SrAg2In (space group Pnma) by r²SCAN => interband contribution to ε_2 at 0.5 eV 43, interband contribution to ε_2 at 0.75 eV 37, interband contribution to ε_2 at 1 eV 53, interband contribution to ε_2 at 1.25 eV 37, interband contribution to ε_2 at 1.5 eV 29, interband contribution to ε_2 at 2 eV 19
Rb3HIBr (space group #12) by r2SCAN+rVV10 shifted to the HSE06 gap => refractive index in the long-wavelength limit 1.63, high-frequency relative permittivity 2.66, index of refraction at 589 nm 1.66, birefringence in the long-wavelength limit 0.002, birefringence at 589 nm 0.006, Abbe value 26
C10H8CdN6Se2 (space group #14) by r2SCAN+rVV10 => energy separation between the two highest valence bands 0.04 eV
Pd2RhSn (space group I-4m2) by r²SCAN => ε_1 at 633 nm -3.0, Im(ε) at 633 nm 20
BaMg2Sn4 (space group Immm) by r²SCAN => interband contribution to ε_2 at 3 eV 19, interband contribution to ε_2 at 5 eV 4.6
CuNaRb2Cl6 (space group #225) by HSE06 => calculated electronic band gap 1.42 eV
Sc6PdSe3S2 (space group #12) by r²SCAN => mean Bader atomic volume of palladium 29.4 Å³, mean Bader atomic volume of scandium 11.2 Å³, mean Bader atomic volume of selenium 28.9 Å³, mean Bader atomic volume of sulfur 25.3 Å³
sodium tetrahydroxocuprate(II) (space group #33) by HSE06 => largest absolute integrated magnetization in any Cu atomic sphere 0.74 Bohr magnetons